Simulation summary

Cu3In3Pd2 in #189 | GGA-PBEsol | formation energy per atom -0.18 eV atom⁻¹
GePt3Y in #99 | rev-vdW-DF2 | formation energy per atom -0.87 eV atom⁻¹
CuOsSc2 in #123 | OFR2 | formation energy per atom -0.41 eV atom⁻¹
In2Ga3Sb5 in Cm | PET-OMat-S (machine-learned potential) | formation energy per atom -0.12 eV atom⁻¹